DFT results

Compound; Space group; Case; Theory; Result; experiment
CaGe6N8; Imm2; -; DFT (r2SCAN); V/N 13.6 Å³ per atom; -
ordered Zr0.5Hf0.5N; P4/mmm; -; DFT (PBEsol); "electronic DOS in a window of about ±0.2 eV centered on the Fermi energy 0.318 states/eV per atom; average Fermi velocity 9.868 10⁵ m/s"; -
Fe2CoNi; P4mm; ε_[110] = +1.5%, uniaxial; DFT (PBEsol); net spin moment 1.92 μ_B/atom; -
Y4AlN5; R-3m; -; SevenNet-l3i5 (machine-learned potential); "Hill shear modulus 75.97 GPa; aggregate Young's modulus Y (VRH) 197.9 GPa; elastic stiffness c11 267.4 GPa; elastic stiffness c12 138.6 GPa; elastic stiffness c13 94.13 GPa; elastic stiffness c33 313.3 GPa"; -
Y5Si3C; P63/mcm; ε_[1-100] = +3.6%, uniaxial; DFT (PBE); "energy relative to the unstrained structure 10.49 meV/atom; uniaxial stress (+ tensile, − compressive) 4.349 GPa"; -
Ba3SeTe2; P-6m2; -; DFT (PBEsol); "Hill shear modulus 17.18 GPa; aggregate Young's modulus Y (VRH) 43.93 GPa; elastic stiffness c11 50.05 GPa; elastic stiffness c12 23.56 GPa; elastic stiffness c13 21.72 GPa"; -
InGaAlP3; P3m1; -; PET-OMAD-S (machine-learned potential); "Hill shear modulus 37.05 GPa; aggregate Young's modulus Y (VRH) 95.41 GPa; elastic stiffness c11 126.5 GPa; elastic stiffness c12 55.02 GPa; elastic stiffness c13 39.29 GPa; elastic stiffness c33 153.9 GPa"; -
rutile SnO2; P42/mnm; +2.4% biaxial strain in the (110) plane, other dimensions held; GW (G0W0 from PBE); calculated min. direct gap 1.500 eV; unstrained SnO2 (P42/mnm): band gap 3.5 eV (approximate)
GaNbCS; R3m; -; DFT (PBEsol); "electronic DOS in a window of about ±0.2 eV centered on the Fermi energy 0.193 states/eV per atom; average Fermi velocity 4.177 10⁵ m/s"; -
RuIrO4; P-421m; -1.5% biaxial strain in the (110) plane; BLYP; electronic DOS in a window of about ±0.4 eV centered on the Fermi energy 0.473 states/eV per atom; -
cubic hafnium(IV) oxide; -; -; DFT (PBEsol); E_f -3.51 eV atom⁻¹; HfO2 (phase not stated): formation enthalpy -1114 kJ/mol (298 K)
Al4Te2SeS; P3; -; DFT-LDA; average electron effective mass 0.52 mₑ; -
dimanganese arsenide (Mn2As); P-62m; fixed Mn2P cell; DFT (PBE); "electronic DOS in a window of about ±0.2 eV centered on the Fermi energy 0.915 states/eV per atom; near-E_F spin polarization 53.48 %; maximum atom-resolved spin moment 2.528 μ_B"; unstrained Mn2As (P4/nmm): ordered moment 3.7 μB (for Mn, site I, neutron diffraction)
wurtzite cadmium(II) telluride; P63mc; -; DFT-LDA; average electron effective mass 0.05 mₑ; CdTe (zincblende, F-43m): electron mass 0.11 m_e (300 K)
Ga5AlSb6; C222; -1.5% equibiaxial strain in (001); PET-MAD-S 1.6 (machine-learned potential); "energy relative to the unstrained structure 2.915 meV/atom; mean in-plane stress (negative in compression) -1.125 GPa"; -
Ba2ZrTiO6; P4/mmm; -1.2% equibiaxial strain in (001); DFT (PBEsol); out-of-plane strain normal to (001) 0.751 %; -